DFT results

Sr2Ir2GaGe (P4mm, #99), substitutional Zn on the Ge site (Zn_{Ge}), 1 out of 4 by DFT (r2SCAN) -> ΔE_sub 1.0 eV
BaNi2P2O8 (R-3), Sn substituting for P, 1 in 8 by DFT-PBEsol (remark: not the ground state) -> ΔE_sub 5.2 eV
Si (Ia-3, #206), Zn substitutional (Zn_{Si}), 1 out of 64 by r2SCAN+SOC (remark: doubtful: it includes the strain energy of another functional's geometry) -> ΔE_sub 1.0 eV
Ti4C3N (Pm-3m, #221), substitutional S on the N site (S_{N}), 1 out of 4 by DFT (LDA) (remark: doubtful: it includes the strain energy of another functional's geometry) -> ΔE_sub 2.4 eV
Ca3SiO (Imma), P substituting for Si, 1 in 8 by DFT (r2SCAN) (remark: doubtful) -> ΔE_sub -0.9 eV
CaZnF5 (C2/c), Al substituting for Zn, 1 in 4 by N12 (remark: doubtful: it includes the strain energy of another functional's geometry) -> ΔE_sub -8.0 eV
Sr2AgGa3Al4 (P-4m2, #115), substitutional Li on the Ag site (Li_{Ag}), 1 out of 4 by hybrid DFT (HSE06) -> ΔE_sub 0.2 eV
Hf4Zr3C2N5 (Cm, #8), substitutional S on the C site (S_{C}) (next to 3 Hf and 3 Zr), 1 out of 6 by DFT (r2SCAN) -> ΔE_sub 0.2 eV
Bi2Sb2S3 (R-3m), Sn substituting for Sb, 1 in 8 by r2SCAN+D3(BJ) -> ΔE_sub 0.6 eV
G-phase Ti6Co7Al16, substitutional W on the Ti site (W_{Ti}), 1 out of 6 by PET-OMat-S (machine-learned potential) -> ΔE_sub 1.0 eV
Rb3NiO2 (P42/mnm), Rh substituting for Ni, 1 in 4 by DFT (r2SCAN) (remark: doubtful: two programs disagree under PBEsol) -> ΔE_sub 0.5 eV
ScTlGeBr6 (P312), In substituting for Tl, 1 in 6 by DFT (r2SCAN) -> ΔE_sub 0.5 eV
InAl4P3Sb2 (Cm, #8), substitutional C on the P site (C_{P}) (site 3 of 3), 1 out of 9 by AM05 (remark: doubtful: it includes the strain energy of another functional's geometry) -> ΔE_sub 2.2 eV
Ta3MoS6Se2 (Imm2, #44), substitutional N on the S site (N_{S}) (site 2 of 3), 1 out of 12 by r2SCAN+D3(BJ) -> ΔE_sub 1.3 eV
V4MoAl (P4/mmm, #123), substitutional Zn on the Al site (Zn_{Al}), 1 out of 4 by PET-OMAD-S (machine-learned potential) -> ΔE_sub 0.5 eV
V5S4 (I4/m, #87), substitutional Br on the S site (Br_{S}), 1 out of 12 by DFT (LDA) (remark: doubtful: it includes the strain energy of another functional's geometry) -> ΔE_sub 2.3 eV
Pb3Hf2SnO9 (P3m1, #156), substitutional Au on the Pb site (Au_{Pb}) (site 3 of 3), 1 out of 9 by DFT (LDA) (remark: doubtful: it includes the strain energy of another functional's geometry) -> ΔE_sub 4.6 eV
MgHOF (Pnma, #62), substitutional N on the O site (N_{O}), 1 out of 8 by DFT-PBEsol -> ΔE_sub 5.4 eV
Ag12Ga3Sn (P4/mmm, #123), substitutional Pb on the Ga site (Pb_{Ga}) (site 2 of 2), 1 out of 6 by MS0 (remark: doubtful: it includes the strain energy of another functional's geometry) -> ΔE_sub 0.7 eV
TiMoSTe3 (P3m1, #156), substitutional vanadium on the Ti site, 1 out of 4 by r2SCAN+rVV10 (remark: doubtful: the run may have ended in a false, metastable or unconverged electronic or spin state) -> ΔE_sub 1.2 eV
RuRh5Al6 (Immm, #71), substitutional Ga on the Al site (Ga_{Al}) (next to 6 Rh and 2 Ru), 1 out of 12 by DFT-PBEsol -> ΔE_sub 0.7 eV
Ni2Au2In (C2/c), Ag substituting for Au (next to 2 Au, 2 In and 6 Ni), 1 in 12 by MACE-MPA-0 (machine-learned potential) -> ΔE_sub 0.3 eV
MgCd2Te3 (P3m1, #156), substitutional P on the Te site (P_{Te}) (site 5 of 6), 1 out of 18 by hybrid DFT (HSE06) -> ΔE_sub 2.4 eV
Mg2C3 (C2/m), W substituting for Mg, 1 in 16 by BEEF-vdW (remark: doubtful: the cell isn't fully relaxed) -> ΔE_sub 3.2 eV
Ba2Mg3In4Al (C222, #21), substitutional Zn on the Mg site (Zn_{Mg}) (4-fold site), 1 out of 9 by vdW-DF-C09 (remark: doubtful: it includes the strain energy of another functional's geometry) -> ΔE_sub 0.3 eV
YBiO3 (C2/c, #15), substitutional Ge on the Bi site (Ge_{Bi}), 1 out of 8 by optPBE-vdW (remark: doubtful: it includes the strain energy of another functional's geometry) -> ΔE_sub 0.6 eV
ZrF4 (I4_1/amd, #141), substitutional Sb on the Zr site (Sb_{Zr}), 1 out of 8 by hybrid DFT (HSE06) -> ΔE_sub 9.3 eV
GeTe, substitutional Br on the Te site (Br_{Te}) (2-fold site) in a sheet, 1 out of 16 by rev-vdW-DF2 (remark: doubtful: it includes the strain energy of another functional's geometry) -> ΔE_sub -0.5 eV
TaNb3As2P2 (C2, #5), substitutional S on the As site (S_{As}) (site 2 of 2), 1 out of 8 by vdW-DF3-opt2 (remark: doubtful: it includes the strain energy of another functional's geometry) -> ΔE_sub -1.1 eV
ScRhAu2 (P4/mmm, #123), substitutional Lu on the Sc site (Lu_{Sc}), 1 out of 8 by DFT-PBEsol -> ΔE_sub 0.0 eV
ordered AlAs0.75Sb0.25 (I-42m, #121), substitutional Bi on the Sb site (Bi_{Sb}), 1 out of 4 by hybrid DFT (HSE06) -> ΔE_sub 0.6 eV
β-Ga2Se3 (Cc, #9), substitutional Nb on the Ga site (Nb_{Ga}) (site 2 of 2), 1 out of 12 by DFT (LDA) (remark: doubtful: it includes the strain energy of another functional's geometry) -> ΔE_sub 1.7 eV